Simulation summary

compound, space group, case, functional, remark, result
a-InGaZnO (In:Ga:Zn = 1:4:1), -, "Ga atom (with a share of the trapped electrons; neighbours O at 1.83, 1.86 and 1.96 Å; nearest metal In at 2.62 Å; 3.91 Å from the defect) at interstitial H (charge -1; as a hydroxyl; nearest metals Zn at 2.4 Å, Ga at 2.4 Å, Ga at 2.4 Å, Ga at 2.5 Å and Ga at 2.7 Å)", LAK ΔSCF on r2SCAN geometries, "not checked against measurements; a learned potential made the glass; metals trap two of the electrons, and in HSE06 such forms are almost never as stable as charge +1; includes a lasting rearrangement of the glass; without the cell's charged background, about 0.2 eV higher per unit of positive charge", Ga 2p binding energy relative to the average for gallium in the defect-free film -0.75 eV
(111) face of bare palladium, -, "ordered monolayer of the carboxylic acid C9H18O2 (R-COOH → RCOO* + ½ H2, R = octyl), 5.09 molecules/nm², 1 per cell", rev-vdW-DF2, this kind of calculation missed its lab check; r2SCAN+rVV10's magnetism here may be an artefact, "monolayer thickness d between the uppermost atoms of the uncoated substrate and of the molecules, neglecting H 11.7 angstrom"
4H-carborundum, -, "defect pair of a substitutional chlorine impurity at the carbon site and interstitial hydrogen, at a hexagonal (h) C lattice site, total spin moment 1 μB in the +1 charge state and 0 μB in the 0 charge state, a metastable rather than ground state in the +1 charge state", DD-r2SCAN, such values missed their lab check, photoluminescence linewidth at 0 K for recombination of a conduction-band electron with the defect in charge state +1 0.33 eV; FWHM at 0 K of the luminescence from hole capture by a centre of charge 0 0.49 eV
monolayer HfS2 supported by a polar CuInP2Se6 monolayer, -, "√3×√3 on 1×1, rotated 30°, polar layer strained to match, dipole switched from pointing away from HfS2 to pointing toward it", optB86b-vdW, "not checked against measurements; rough, as the gap is nearly or fully closed", "electrostatic potential step change, top minus bottom vacuum 0.580 V; VBO change (HfS2 edge minus polar-layer edge) -0.244 eV; change in conduction band offset (HfS2 CBM minus polar-layer CBM) -0.258 eV; mean electrostatic potential shift Δφ at the atoms of HfS2 minus that at the atoms of the polar layer 0.262 V"
"aqueous cleavage of the Si-C bond of SiF3-CH=CH2 (a cluster model of a low-k film, as made or after a plasma) by acid hydrolysis with H3O⁺", -, "plus 3 explicit H2O, etchant conc. 1 M, proceeding associatively", r2SCAN-D4/SMD//B3LYP-D4, "this method missed its lab check; no saddle was found, so a constrained structure stands in for it; in ωB97M-V/SMD it lies below a neighboring minimum, so is no barrier from that side; probably too high, as the hydronium must stay beside the bond", Gibbs free energy of the first transition state (Si-O bond formation) relative to the separated reactants at 25 °C 51.8 kJ/mol
theta-aluminum(III) oxide, -, "defect pair of a substitutional magnesium impurity at the aluminum site and a substitutional silicon impurity at the aluminum site, charge +1, spin 1/2, on the Al site with 4 O at a mean 1.77 Å and the Al site with 6 O at a mean 1.93 Å, about C1 symmetry, nucleus: Al with 4 O at 1.73 to 1.83 Å, 1.83 Å from the atom with the most spin", DD-PBE0 on HSE06 geometries, "HSE06, which gave the structure, may spread the hole too far; the isotropic part lacks core polarization", ²⁷Al Fermi contact coupling A_iso -23.6 MHz; b(²⁷Al) = (A∥ − A_iso)/2 1.40 MHz
Ti2CN, I4_1/amd, "vacancy-assisted magnesium migration, atomically ordered alloy, impurity substituting for titanium and paired with a vacant titanium site", optB86b-vdW on r2SCAN geometries, not checked against measurements; activation energies built on it missed their lab check, "3D migration barrier 4.38 eV; highest transition-state energy among the impurity hops, referenced to the ground-state impurity–vacancy complex 3.38 eV"
zero-bias junction of FE Hf0.5Zr0.5O2(001) (Pca2_1) with Ta-terminated TaN(111) on both sides, -, "8 cation planes thick, ordered alloy, rock-salt TaN strained to fit the film, abrupt single-domain model, polarization counted from cubic fluorite, with 1 O added for each outermost cation at its top interface, polarized away from the top interface, planes counted from the interface that the polarization points away from", r2SCAN+rVV10, not checked against measurements, out-of-plane polar off-centering of cations relative to anions in cation plane 7 0.33 angstrom